Crystal	Symmetry	Case	Method	Remark	E_surf [J/m^2]
hexagonal Hf2GaN	#194	(10-10)-oriented surface, 11.0 Å slab	DFT (r2SCAN)	-	2.46
tetragonal Pt4GaSn	#123	(101)-oriented surface, 10.2 Å slab	hybrid DFT (HSE06)	doubtful: it includes the strain energy of another functional's geometry	1.29
monoclinic Ni2AuCu8	#12	(001)-oriented surface, 11.0 Å slab	MACE-MPA-0 (machine-learned potential)	-	1.90
ScPt3Ga3	R-3	(0001) surface, 11.7 Å film	DFT (r2SCAN)	-	1.29
rhombohedral SrCu3	#166	(11-20)-oriented surface, 4.2 Å slab	MACE-MPA-0 (machine-learned potential)	-	0.87
monoclinic ordered MgGe0.5Si0.5O3	#14	(010)-oriented surface, 7.6 Å slab	HISS	doubtful: it includes the strain energy of another functional's geometry	1.56
orthorhombic ordered In0.5Al0.5As0.5Sb0.5	#31	(100)-oriented surface, 19.5 Å slab	SG4	doubtful: it includes the strain energy of another functional's geometry	0.49
cubic VCr2Mn	#216	(110)-oriented surface, 10.0 Å slab	SevenNet-l3i5 (machine-learned potential)	-	3.08
cubic WAu	#221	(110)-oriented surface, 13.6 Å slab	optB88-vdW	doubtful: it includes the strain energy of another functional's geometry	0.27
monoclinic Ag5Sn	#12	(010)-oriented surface, 8.8 Å slab	hybrid DFT (HSE06)	doubtful: it includes the strain energy of another functional's geometry	0.81
TaCo2B4	Immm	(001) surface, 6.2 Å film	hybrid DFT (HSE06)	doubtful: it includes the strain energy of another functional's geometry	3.10
monoclinic Ru3Co3Ni2Al4	#10	(100)-oriented surface, 18.2 Å slab	DFT (PBEsol)	-	2.36
tetragonal ScRu2P2	#139	(100)-oriented surface, 6.0 Å slab	HISS	doubtful: it includes the strain energy of another functional's geometry	2.31
orthorhombic LiSb3O4Cl2	#38	(110)-oriented surface, 7.5 Å slab	DFT (r2SCAN)	-	0.31
monoclinic Ga2AlAsSe3	#8	(010)-oriented surface, 5.8 Å slab	WC	doubtful: it includes the strain energy of another functional's geometry	0.55
tetragonal ordered HgSn0.5Si0.5As2	#82	(100)-oriented surface, 9.0 Å slab	DFT (PBEsol)	-	0.53